Calculated properties

* HgBeS2 (space group Pna21, #33), Hg antisite on the S site (Hg(S)), Wyckoff site 4a, x = 0.11, y = 0.16, z = 0.6: r²SCAN with HSE06 band edges number of unpaired spins in charge state +2 0.00, number of unpaired spins in charge state +1 1, number of unpaired spins in charge state 0 0.00, number of unpaired spins in charge state -1 1, number of unpaired spins in charge state -2 0.00
* Mg6CdZnO8 (space group P4/mmm, #123), N dopant on an O site (N(O)), 2f site at (0, 0.5, 0): r²SCAN with HSE06 band edges number of unpaired spins in charge state 0 1, number of unpaired spins in charge state -1 0.00
* FeNbTe2 (space group P21/c): r²SCAN+rVV10 nearest-neighbour Fe–Fe distance 2.38 angstrom, distance between the nearest iron and tellurium atoms 2.60 angstrom, distance between the nearest iron and niobium atoms 2.71 angstrom
* In2O3 (space group Pbcn): r2SCAN meta-GGA energy above hull (E_hull) 39 meV per atom, E_coh 4.48 eV per atom, D_calc 7.47 g/cm3 [experimental value: In2O3 (cubic, Ia-3): cohesive energy = 4.4626 eV per atom (0 K), density = 7.18 g/cm³ (298 K)]
* Ge2Sb2S5 (space group P-3m1), (11-21) surface, ending in half a plane of S over Sb, S and Ge: r²SCAN+rVV10 outward relaxation of surface S atoms relative to the slab center 0.02 angstrom
* As2Se3 (space group C2/m), interstitial Se: r²SCAN+rVV10 with HSE06 band edges (remark: further charges may be stable) number of unpaired spins in charge state +2 0.00, number of unpaired spins in charge state +1 1, number of unpaired spins in charge state 0 0.00
* cuprite Cu2O, B interstitial migration, charge state -1: r2SCAN meta-GGA (remark: The program warned of excitonic_instability at the lowest form or on the highest hop, so an electronic state may not be the lowest; The lowest form's or the saddle's largest moves, in the smaller cell and then in HSE06, add up to over 0.8 Å, so HSE06's value is less sure) E_mig for 3D diffusion 2.01 eV
* Au3Zn (space group Cmce), neutral Zn vacancy, Zn-rich: r2SCAN meta-GGA defect formation energy without geometry optimisation 0.89 eV
* BiAlS3(001) (space group P21/c, #14), outermost layer S, subsurface Al: r²SCAN+rVV10 outward relaxation of surface S atoms relative to the slab center -0.45 angstrom
* matlockite-type BaClF(001) (space group P4/nmm, #129), outermost layer Cl, subsurface Ba: r2SCAN meta-GGA mean of the two principal surface stresses (tension positive) 0.7 N/m
* ZnMn4O8 (space group R-3m, #166): r²SCAN+U magnetic moment 0.00 μB/atom
* Zr5C3N2 (space group R-3m): r2SCAN meta-GGA formation energy -1.43 eV per atom
* Ag(NH3)Br(001) (space group P21/m, #11), outermost layer H, subsurface 2 H, from the bulk band edges: r²SCAN+rVV10 electron affinity 2.36 eV
* NdMgGa (space group P-62m), (10-10) surface, ending in Nd over Ga: r2SCAN meta-GGA γ_surf 1.25 J m⁻²
* Sb2(SO4)3 (space group P21/c, #14), H in an interstitial position (H(i)): HSE06 hybrid DFT (remark: further charges may be stable) (+1/-1) transition level above the valence band 3.57 eV, (+1/-1) transition level below the conduction band 2.01 eV
* RbVO(P2O7) (space group P21/c), self-trapped hole: r2SCAN meta-GGA E_trap 0.81 eV, level position above the VBM 1.98 eV, energy cost of the lattice distortion 1.17 eV, hopping barrier 0.27 eV
* In2TeSe2 (space group I41md, #109), N dopant on a Se site (N(Se)): r²SCAN+rVV10 with HSE06 band edges number of unpaired spins in charge state 0 1, number of unpaired spins in charge state -1 0.00
* 4H-SiC (space group P63mc, #186), Be-Al pair (Be(Si)–Al(Si)): r2SCAN meta-GGA minimum energy found with respect to the nearest pair for charge -3 and defect–defect distance 4.36 Å -0.35 eV
* HfZr5N3(010) (space group Cmmm, #65), outermost layer Zr, subsurface Zr2N2 and Hf: r2SCAN meta-GGA γ_surf 2.16 J m⁻²
* diamond cubic Si, vacancy-Ga pair (V(Si)–Ga(Si)): HSE06 hybrid DFT association energy (positive = bound) for Ga(Si)^-1 + V(Si)^+2 → (Ga(Si)–V(Si))^+1 1.61 eV, association energy (positive = bound) for Ga(Si)^-1 + V(Si)^+1 → (Ga(Si)–V(Si))^0 1.45 eV, association energy (positive = bound) for Ga(Si)^-1 + V(Si)^0 → (Ga(Si)–V(Si))^-1 0.96 eV
* GaAl2As3 (space group Cc), interstitial As, in the growth that favours it most: r²SCAN with HSE06 band edges (remark: further charges may be stable) ΔE_f(q = +3) with the Fermi energy at the VBM 2.82 eV, ΔE_f(q = +2) with the Fermi energy at the VBM 3.04 eV, ΔE_f(q = +1) with the Fermi energy at the VBM 3.03 eV, ΔE_f(q = 0) with the Fermi energy at the VBM 3.70 eV, ΔE_f(q = -1) with the Fermi energy at the VBM 4.79 eV
* La3Pt2Si2N3(001) (space group I4/mmm, #139), outermost layer N, subsurface La and, on the other side, outermost layer LaN, subsurface N: r2SCAN meta-GGA average surface energy 1.03 J m⁻², mean direction-averaged surface stress (tensile positive) 1.8 N/m
* rutile (TiO2), F in an interstitial position (F(i)), at the allowed chemical potentials that minimize its formation energy: r²SCAN with HSE06 band edges ΔE_f(q = -1) with the Fermi energy at the VBM 4.83 eV
* spinel Y2MgS4, Cl dopant on a S site (Cl(S)), at the allowed chemical potentials that minimize its formation energy: r²SCAN with HSE06 band edges (remark: further charges may be stable) ΔE_f(q = +1) with the Fermi energy at the VBM -2.17 eV, ΔE_f(q = 0) with the Fermi energy at the VBM 0.57 eV